[hybrid DFT (HSE06)] ordered MgScMo0.5W0.5O4 [C2/m, #12], at 5 GPa (remark: not the ground state): net spin moment = 0.00 μB/atom
[hybrid DFT (HSE06)] BaSrCaFeO5 [Imm2, #44]: net spin moment = 0.44 μB/atom